TiSi2-type TiGe2 by r2SCAN → root-mean-square band velocity at EF 6.84 10⁵ m/s, plasma frequency along the a axis 5.18 eV, b-axis plasma frequency 5.00 eV, unscreened plasma frequency along c 4.91 eV
Mg2Zn3Al [R-3m] by r2SCAN → root-mean-square band velocity at EF 9.49 10⁵ m/s
Nb2Te [P4/nmm] by r2SCAN → root-mean-square band velocity at EF 2.52 10⁵ m/s, plasma frequency along the a axis 2.74 eV, b-axis plasma frequency 2.74 eV, unscreened plasma frequency along c 1.81 eV, mean in-plane plasma energy ħω_p from r²SCAN 2.74 eV
HfTe2 [P-3m1] by r2SCAN → root-mean-square band velocity at EF 4.85 10⁵ m/s, plasma frequency along the a axis 2.47 eV, b-axis plasma frequency 2.47 eV, unscreened plasma frequency along c 1.13 eV
Ca2AlGe [Amm2] by r2SCAN → root-mean-square band velocity at EF 4.85 10⁵ m/s, plasma frequency along the a axis 1.68 eV, b-axis plasma frequency 3.89 eV, unscreened plasma frequency along c 1.35 eV
Pt3Si2 [I4/mmm] by r2SCAN → root-mean-square band velocity at EF 8.85 10⁵ m/s, plasma frequency along the a axis 7.30 eV, b-axis plasma frequency 7.30 eV, unscreened plasma frequency along c 4.00 eV
TlPb4Se5 [I4/mmm] by r2SCAN → root-mean-square band velocity at EF 6.26 10⁵ m/s
ScMg2Ge2 [P-3m1] by r2SCAN → root-mean-square band velocity at EF 6.66 10⁵ m/s, plasma frequency along the a axis 4.34 eV, b-axis plasma frequency 4.34 eV, unscreened plasma frequency along c 4.70 eV
Na2In3Ge [P3m1] by r2SCAN → root-mean-square band velocity at EF 6.41 10⁵ m/s, plasma frequency along the a axis 3.73 eV, b-axis plasma frequency 3.73 eV, unscreened plasma frequency along c 2.95 eV
filled skutterudite SrRu4Sb12 by r2SCAN → root-mean-square band velocity at EF 2.55 10⁵ m/s, plasma frequency along the a axis 1.59 eV, b-axis plasma frequency 1.59 eV, unscreened plasma frequency along c 1.59 eV
Ti2C [Fd-3m] by r2SCAN → root-mean-square band velocity at EF 3.07 10⁵ m/s, plasma frequency along the a axis 2.64 eV, b-axis plasma frequency 2.64 eV, unscreened plasma frequency along c 2.64 eV
BaSrZrNbO6 [F-43m] by r2SCAN → root-mean-square band velocity at EF 5.29 10⁵ m/s, plasma frequency along the a axis 3.46 eV, b-axis plasma frequency 3.46 eV, unscreened plasma frequency along c 3.46 eV